Relaxed structures from a DFT study of the aqueous cleavage of the Si-O bond of Si(OH)2-O in the ring Si(OH)2O(SiH2O)4 (a cluster model of SiO2) by two HF; 3 further explicit waters, its parts already together

They can include metastable forms and fragments. Learned potentials proposed many of the starting structures.

The reactants' complex (2 F, 18 H, 10 O and 5 Si atoms, singlet), relaxed in B3LYP-D4 in a continuum of water:
35
pbc="F F F"
O -2.974 1.254 -1.492
Si -1.549 1.146 -0.719
O -0.35 0.633 -1.713
O -1.689 0.136 0.554
Si -1.406 -1.274 1.317
O 0.213 -1.635 1.215
Si 1.585 -1.181 2.018
O 1.886 0.412 1.709
Si 1.792 1.897 2.435
O 0.383 2.608 2.024
Si -0.525 3.534 1.023
O -1.128 2.615 -0.191
F -0.795 -1.76 -2.687
F 2.99 -1.51 -1.86
O 2.267 0.631 -1.119
O -3.456 -1.255 -2.402
O 0.79 -2.805 -1.299
H -3.293 0.387 -1.862
H -0.486 -0.239 -2.169
H -2.123 -2.374 0.65
H -1.767 -1.115 2.738
H 2.687 -1.981 1.463
H 1.385 -1.355 3.47
H 2.924 2.694 1.93
H 1.813 1.709 3.897
H 0.316 4.585 0.418
H -1.641 4.088 1.811
H -3.842 -1.816 -1.712
H 1.669 -2.396 -1.534
H 1.302 0.69 -1.357
H 2.688 -0.544 -1.529
H -2.536 -1.585 -2.515
H 2.276 0.624 -0.14
H -0.008 -2.315 -1.99
H 0.6 -2.504 -0.38

The products' complex (2 F, 18 H, 10 O and 5 Si atoms, singlet), relaxed in B3LYP-D4 in a continuum of water:
35
pbc="F F F"
O -2.735 0.596 1.076
Si -1.547 1.692 1.106
O -0.977 2.088 -0.358
O -0.29 1.272 2.024
Si 0.417 0.546 3.31
O 2.026 0.453 3.009
Si 3.146 0.604 1.826
O 2.654 -0.257 0.5
Si 2.233 -1.823 0.169
O 0.676 -2.033 0.602
Si -0.83 -2.658 0.433
O -1.859 -1.556 -0.223
F -2.212 2.991 1.782
F 0.863 -0.057 -3.27
O 1.404 1.389 -1.442
O -1.669 -0.791 -2.752
O -2.601 1.763 -2.369
H -2.517 -0.255 0.609
H -1.605 2.032 -1.149
H -0.128 -0.814 3.472
H 0.22 1.373 4.515
H 3.263 2.007 1.392
H 4.413 0.049 2.336
H 2.398 -2.023 -1.281
H 3.091 -2.717 0.973
H -0.748 -3.854 -0.434
H -1.356 -2.958 1.776
H -2.02 -1.402 -3.419
H -2.352 0.843 -2.631
H 1.104 0.569 -2.471
H 1.903 0.877 -0.771
H -0.734 -0.61 -3.009
H 0.559 1.658 -0.998
H -1.782 -1.306 -1.19
H -2.407 2.314 -3.143

An intermediate (2 F, 18 H, 10 O and 5 Si atoms, singlet), relaxed in B3LYP-D4 in a continuum of water:
35
pbc="F F F"
O 0.007 1.428 -0.075
Si -1.069 0.56 0.888
O -2.731 0.729 0.701
O -0.482 -0.495 2.039
Si 0.458 -0.445 3.369
O 1.87 0.329 3.039
Si 2.962 0.805 1.918
O 2.963 -0.216 0.64
Si 2.769 -1.733 0.053
O 1.212 -2.192 0.164
Si -0.387 -2.227 -0.185
O -1.052 -0.733 -0.325
F -1.06 1.862 2.035
F -0.155 0.819 -3.931
O 1.35 0.608 -2.138
O -3.857 1.307 -1.718
O -2.063 -0.244 -2.613
H 0.258 2.295 0.276
H -3.1 1.396 1.299
H 0.758 -1.842 3.742
H -0.194 0.272 4.483
H 2.615 2.151 1.425
H 4.294 0.789 2.556
H 3.214 -1.735 -1.353
H 3.566 -2.671 0.874
H -0.552 -2.857 -1.514
H -1.052 -3.038 0.853
H -3.562 1.126 -0.789
H -1.373 0.213 -3.187
H 0.591 0.748 -3.113
H 0.863 0.929 -1.313
H -4.756 0.948 -1.784
H 2.146 1.155 -2.228
H -1.622 -0.449 -1.7
H -2.829 0.41 -2.388

An intermediate (2 F, 18 H, 10 O and 5 Si atoms, singlet), relaxed in B3LYP-D4 in a continuum of water:
35
pbc="F F F"
O -2.736 0.995 0.545
Si -1.108 0.775 0.825
O 0.026 1.442 -0.204
O -0.627 -0.316 1.972
Si 0.238 -0.348 3.359
O 1.723 0.302 3.101
Si 2.901 0.651 2.018
O 2.913 -0.458 0.814
Si 2.582 -1.977 0.304
O 0.972 -2.235 0.321
Si -0.607 -2.223 -0.056
O -1.167 -0.67 -0.361
F -1.017 2.098 1.892
F 0.216 0.397 -4.067
O 1.505 0.242 -2.057
O -3.761 1.585 -1.983
O -1.992 -0.313 -2.647
H -3.118 1.709 1.079
H 0.353 2.315 0.061
H 0.388 -1.766 3.738
H -0.42 0.433 4.425
H 2.647 1.974 1.417
H 4.192 0.614 2.732
H 3.118 -2.136 -1.059
H 3.188 -2.944 1.244
H -0.81 -2.926 -1.338
H -1.377 -2.839 1.033
H -3.509 2.494 -2.206
H -1.269 -0.008 -3.24
H 0.814 0.351 -3.221
H 0.988 0.696 -1.335
H -3.454 1.454 -1.056
H 2.368 0.682 -2.092
H -1.514 -0.485 -1.385
H -2.646 0.433 -2.574
